[DFT-LDA] CuAl7 (P1, No. 1), neutral vacancy on the Al sublattice (next to 11 Al and 1 Cu), 32-atom supercell, Cu-rich conditions (remark: doubtful: it includes the strain energy of another functional's geometry): ΔE_f = 0.57 eV
[PET-OMat-S (machine-learned potential)] Ni3Au3InSn5 (P3m1), neutral Au-on-Ni antisite (site 2 of 3), 36-atom cell, from the pure elements: ΔE_f = 0.48 eV
[r2SCAN+SOC] BaCuSn (P63/mmc), neutral Ba vacancy, 24-atom cell, from the pure elements (remark: doubtful: it includes the strain energy of another functional's geometry): ΔE_f = 3.75 eV
[r2SCAN+D3(BJ)-ATM+SOC] MgGaSnN3 (Cc), neutral Ga-on-Mg antisite, 36-atom cell, from the pure elements (remark: doubtful: it includes the strain energy of another functional's geometry): ΔE_f = 2.01 eV
[DFT (PBEsol)] RuCo2Cu (P4/mmm, No. 123), neutral Ru on the Cu site, 32-atom supercell, referenced to the pure elements: ΔE_f = -0.34 eV
[BEEF-vdW] W11Mo5 (Pm, No. 6), neutral vacancy on the W sublattice (site 1 of 8), 32-atom supercell, W-rich conditions (remark: doubtful: it includes the strain energy of another functional's geometry): ΔE_f = 3.26 eV
[DFT-LDA] PtCuZn3Sn2 (P63/mmc, No. 194), neutral Zn on the Sn site, 42-atom supercell, referenced to the pure elements (remark: doubtful: it includes the strain energy of another functional's geometry): ΔE_f = 0.43 eV
[PET-OMat-S (machine-learned potential)] Ca2Pt3PdSi4 (C222), neutral Pd-on-Ca antisite, 30-atom cell, from the pure elements: ΔE_f = 2.21 eV
[r2SCAN meta-GGA] TiTa2Mo5 (I4/mmm, No. 139), neutral Ti on the Mo site (next to 8 Mo), 32-atom supercell, referenced to the pure elements: ΔE_f = 0.12 eV
[HSE06 hybrid DFT] CaMgAl4 (F-43m), neutral Al-on-Mg antisite, 48-atom cell, from the pure elements (remark: doubtful: it includes the strain energy of another functional's geometry): ΔE_f = 0.73 eV
[r2SCAN meta-GGA] InTe (Fm-3m), neutral Te vacancy, 32-atom cell, In-rich: ΔE_f = 0.75 eV
[HSE06 hybrid DFT] Au5Ag2Cu (C2/m, No. 12), neutral vacancy on the Au sublattice (next to 8 Au and 4 Cu), 32-atom supercell, referenced to the pure elements (remark: doubtful: it includes the strain energy of another functional's geometry): ΔE_f = 0.67 eV
[r2SCAN+rVV10] CsB3H8 (Cmcm, No. 63), neutral vacancy on the H sublattice (site 1 of 3), 72-atom supercell, referenced to the pure elements (remark: doubtful: it includes the strain energy of another functional's geometry): ΔE_f = 1.72 eV
[r2SCAN+SOC] Ta4Nb3VC8 (P2/m, No. 10), neutral interstitial C, 32-atom supercell, referenced to the pure elements (remark: doubtful: it includes the strain energy of another functional's geometry): ΔE_f = 4.20 eV
[DFT-LDA] Cd2Zn5S6Se (R3m), neutral Zn vacancy (site 2 of 5), 42-atom cell, from the pure elements (remark: doubtful: it includes the strain energy of another functional's geometry): ΔE_f = 4.16 eV
[HSE06 hybrid DFT] Hf3VC4 (Pm-3m, No. 221), neutral vacancy on the vanadium sublattice, 32-atom supercell, referenced to the pure elements (remark: doubtful: it includes the strain energy of another functional's geometry): ΔE_f = 5.31 eV
[DFT (PBEsol)] La9ScSn2 (P4/mmm), neutral La vacancy (site 1 of 4), 24-atom cell, from the pure elements: ΔE_f = 1.45 eV
[vdW-DF3-opt1] Hf2CN (R3m, No. 160), neutral vacancy on the Hf sublattice (next to 1 C and 3 N), 28-atom supercell, referenced to the pure elements (remark: doubtful: it includes the strain energy of another functional's geometry): ΔE_f = 4.28 eV
[PET-OMAD-S (machine-learned potential)] V2RhC (P63/mmc, No. 194), neutral vacancy on the Rh sublattice, 32-atom supercell, referenced to the pure elements: ΔE_f = 2.74 eV
[r2SCAN+D3(BJ)] In4N3P (Pm), neutral P interstitial, 32-atom cell, from the pure elements: ΔE_f = 2.23 eV
[PET-OMat-S (machine-learned potential)] MgSn2 (R32, No. 155), neutral vacancy on the Sn sublattice (next to 4 Mg and 8 Sn), 24-atom supercell, Sn-rich conditions: ΔE_f = 0.49 eV
[r2SCAN meta-GGA] Al2PAs (C2/m, No. 12), neutral vacancy on the As sublattice, 32-atom supercell, referenced to the pure elements: ΔE_f = 1.61 eV
[BEEF-vdW] NaPoSe2 (I41/amd), neutral Na vacancy, 32-atom cell, from the pure elements (remark: doubtful: it includes the strain energy of another functional's geometry): ΔE_f = 2.27 eV
[r2SCAN meta-GGA] Nb2CrMn (Fm-3m, No. 225), neutral Nb on the Cr site, 32-atom supercell, referenced to the pure elements: ΔE_f = 0.40 eV